First-principles data

* hexagonal Ru (P63/mmc, #194), randomly distributed substitutional Sn on Ru sites, N_defects/N_sites = 3.1/100: GGA-PBEsol typical Sn–Sn nearest-neighbor distance 3.75 Å, typical nearest-neighbor distance from Sn to Ru 2.70 Å, typical Ru–Ru nearest-neighbor distance 2.60 Å